Simulation summary

According to LDA, CdAs2 (#33) has an average volume per atom of 26.2 Å³ per atom.

According to PBEsol, MoCo5 (#65) (on the lattice of MoPd5) (remark: doubtful; without LO-TO splitting) has a highest optical phonon frequency at Γ of 111 cm⁻¹.

According to SevenNet-0 (machine-learned potential), La4Zn (#139) has a frequency of the highest optical mode at Γ in the computed cell of 94.40 cm⁻¹.

At the LDA level, TaAuCu (P-6m2) shows a calculated band gap of 0.00 eV.

At the vdW-DF-cx level, BiSeCl (#186) (on the lattice of BiSeBr) (remark: without LO-TO splitting) shows a highest optical phonon frequency at Γ of 209 cm⁻¹.

At the r2SCAN level, Ta2WNi (#123) shows a ΔHf of -0.08 eV per atom.

At the PBEsol level, ZrTi2Co6Sn3 (#71) shows an average DOS within approximately ±0.4 eV of the Fermi level of 0.530 states/eV per atom, a DOS spin polarization near EF of -0.14 %, an arithmetic mean of the Voigt and Reuss shear moduli of 83.08 GPa, a Young's modulus (Voigt–Reuss–Hill average) of 216.1 GPa, a frequency of the highest optical mode at Γ in the computed cell of 256.1 cm⁻¹ and a largest local spin magnetic moment μ_spin of 1.048 Bohr magnetons.

At the MACE-MPA-0 (machine-learned potential) level, Ag2HgGeTeSSe2 (#1) shows a transverse sound velocity vt of the polycrystalline aggregate of 1.215 km/s and a Debye temperature from elastic constants of 133.8 K.

At the GFN1-xTB (tight binding) level, In5PAs4 (I-4m2) (+1.2% biaxial strain in the (001) plane) (remark: without LO-TO splitting) shows a highest optical phonon frequency at Γ of 327 cm⁻¹.

At the PBEsol level, V2Sn (#139) shows a second-order elastic constant C13 of 109.0 GPa, a second-order elastic constant C33 of 259.3 GPa, a second-order elastic constant C44 of 97.99 GPa, a VRH Poisson's ratio of 0.284, a longitudinal wave velocity of the polycrystalline aggregate of 5.840 km/s and a transverse sound velocity vt of the polycrystalline aggregate of 3.206 km/s.

At the HSE06 level, Cu2PdZn4 (#139) (remark: without LO-TO splitting) shows a highest optical phonon frequency at Γ of 239 cm⁻¹.

At the Hartree-Fock level, CsK2InCl6 (#148) shows a second-order elastic constant C44 of 5.90 GPa, a frequency of the highest optical mode at Γ in the computed cell of 276.3 cm⁻¹, a mixing enthalpy with respect to R-3 K3InCl6 and R-3 Cs3InCl6 of 11.18 meV per atom, a VRH Poisson's ratio of 0.300, a longitudinal wave velocity of the polycrystalline aggregate of 3.000 km/s and a transverse sound velocity vt of the polycrystalline aggregate of 1.602 km/s.